Simulation summary

Compound, System, Theory, Remark, Quadrupole coupling C_Q of ¹⁷O [MHz]
a-InGaZnO4 cooled at a rate of 3 × 10¹² K/s, "O atom (bonded to 2 In, 1 Ga and 1 Zn; 3.45 Å from the defect) at an O vacancy holding one H (charge +1; as H on metal; the missing O was bonded to 1 Ga and 3 Zn; nearest metals Ga at 1.8 Å, Zn at 1.9 Å, Zn at 2.9 Å, Zn at 3.1 Å and Ga at 3.3 Å)", LAK on r²SCAN geometries, "such values missed their lab check; a learned potential made the glass; includes a lasting rearrangement of the glass; the sign means little, as η is near 1", -2.07